Calculated properties

Lu3B5O12 (Pmna), point defect Be_{B}, most favourable growth environment for this defect, position 8i, (x, y, z) = (0.2, 0.47, 0.85) / r2SCAN with HSE06 band edges (remark: further charges may be stable) / defect formation energy at the valence band maximum (q = 0): 1.51 eV / defect formation energy at the valence band maximum (q = -1): 2.87 eV
Cu3Sn (010) (Cmcm), Sn termination above Cu, 2 Cu, 2 Cu, Cu, Sn, Sn and Cu / r²SCAN / vacuum work function: 4.51 eV
ordered Sr0.25Ca0.75Te (Cmmm), point defect N_{Te}, most favourable growth environment for this defect, position 4i, (x, y, z) = (0, 0.25, 0) / r2SCAN+rVV10 with HSE06 band edges / defect formation energy at the valence band maximum (q = +1): 2.57 eV / defect formation energy at the valence band maximum (q = 0): 2.87 eV / defect formation energy at the valence band maximum (q = -1): 3.33 eV
C15 LuFe2 (Fd-3m), (110) surface, ending in half a plane of Fe over LuFe / r²SCAN / average surface energy: 1.83 J m-2 / average isotropic surface stress (positive = tensile): 0.7 N/m
4H-carborundum, Hf_{i} diffusion, q=0 / CCSD(T) embedded in RPA+ (remark: The lowest form's or the saddle's largest moves, in the smaller cell and then in HSE06, add up to over 0.8 Å, so HSE06's value is less sure; this method missed its lab check) / migration energy barrier E_m within the (0 0 1) plane: 1.78 eV
CaSc2TiO6 (R3), (11-20) surface, ending in 2 O over O, from the bulk band edges / HSE06 / conduction band minimum below the vacuum level: 1.95 eV
AlGeO3 (P-31m), S on O's site, in the growth that favours it most / r2SCAN with HSE06 band edges (remark: further charges may be stable) / defect formation enthalpy with the Fermi energy at midgap: 1.85 eV
LiGeSe2 (P-1), point defect Sb_{Se}, 2i Wyckoff site with reduced coordinates (0.29, 0.78, 0.4) / HSE06 (remark: further charges may be stable) / (0/−) charge transition level above the VBM: 1.10 eV / (0/−) charge transition level below the CBM: 0.96 eV
α-aluminum(III) oxide (R-3c), Ca_{Al}–N_{O} pair / PBE0 / binding energy E_b (energy released on pairing) for (Ca_{Al}–N_{O})⁰ from Ca_{Al}⁻ + N_{O}⁺: 1.17 eV / binding energy E_b (energy released on pairing) for (Ca_{Al}–N_{O})⁻ from Ca_{Al}⁻ + N_{O}⁰: 0.15 eV / binding energy E_b (energy released on pairing) for (Ca_{Al}–N_{O})²⁻ from Ca_{Al}⁻ + N_{O}⁻: -1.08 eV
ScCo2 (100) (Fd-3m), Sc termination above 2 Co / r²SCAN / vacuum work function: 3.17 eV
Mn3Co4Ge (101) (I4/mmm), Ge termination above Co and, on the other side, Co termination above Mn, Co, Mn, Co and Mn / r²SCAN / average surface energy: 2.48 J m-2 / average isotropic surface stress (positive = tensile): -0.4 N/m
Y0.5Bi0.5VO4 (I41/amd), random alloy / r²SCAN / mixing enthalpy: 3.3 meV/atom / mixing enthalpy interaction parameter: 0.080 eV per shared site / crystal density: 5.29 g/cm^3 / excess volume relative to Vegard's law: 0.0 %
LiNiCl4 (P-1) / r2SCAN+U+rVV10 / calculated band gap E_g: 0.49 eV
α-quartz germanium(IV) oxide (P3121), Co_{i} diffusion, q=+2, unpaired electrons: 3 / HSE06 / ΔE_m ([0 0 1] direction): 0.23 eV
wurtzite BeSe (P63mc), interstitial Be, in the growth that favours it most / r2SCAN with HSE06 band edges / defect formation energy at the valence band maximum (q = +2): 0.36 eV / defect formation energy at the valence band maximum (q = +1): 1.98 eV / defect formation energy at the valence band maximum (q = 0): 4.40 eV / defect formation energy at the valence band maximum (q = -1): 7.91 eV / defect formation energy at the valence band maximum (q = -2): 11.44 eV / defect formation energy at the valence band maximum (q = -3): 15.64 eV
CuScS2 (P3m1), interstitial Cu / r2SCAN with HSE06 band edges / (+/0) charge transition level above the VBM: 1.86 eV / (+/0) charge transition level below the CBM: 0.03 eV